compound; space group; system; functional; remark; result
ordered Sc₀.₅In₀.₅N; -; (112̄0)-oriented slab, roughly 7 Å in thickness, outermost Sc sites occupied by Al; RPBE; -; calculated direct gap E_g,dir 1.523 eV
Ta2WPtSi2Ge2; Pm; -; PET-OMat-S (machine-learned potential); doubtful: the cell and its end members may not have kept one structure; enthalpy of mixing ΔH_mix from the Pm end members Ta₂WPtSi₄ and Ta₂WPtGe₄ 18.62 meV/atom